Formula & System & Method & Remark & Quadrupole coupling C_Q of ⁷¹Ga [MHz] \\
\hline
a-Ga2O3 & Ga atom (bonded to 4 O; 3.64 Å from the defect) at an O vacancy (charge 0; the missing O was bonded to 3 Ga; nearest metals Ga at 1.6 Å, Ga at 1.6 Å, Ga at 2.7 Å, Ga at 3.1 Å and Ga at 3.6 Å) & LAK on r2SCAN geometries & such values missed their lab check; a learned potential made the glass & 26.4 \\